Computed values

rVV10 run on AlB₂N₃ in P6̄m2, No. 187 finished: volume per atom = 11 A^3/atom
HSEsol run on ordered PuSe₀.₂₅S₀.₇₅ in Pm3̄m, No. 221, +0.8% (001) biaxial strain finished: net spin moment = 2.9 μB per atom
PET-OMat-S (machine-learned potential) run on UAl2 in Fd-3m, +2.4% uniaxial strain along [001], other dimensions held finished: frequency of the lowest Γ-point optical mode (negative values denote imaginary frequencies) = 45.95 1/cm
r²SCAN run on Pt₃Cu₄ intermetallic in R3m, No. 160, +3% (101̄0) biaxial strain, out-of-plane dimension fixed finished: average nearest-neighbor distance ⟨dNN⟩ = 2.634 Å, shortest Pt nearest-neighbour distance = 2.665 Å, distance from Pt to its farthest first-shell neighbor = 2.992 Å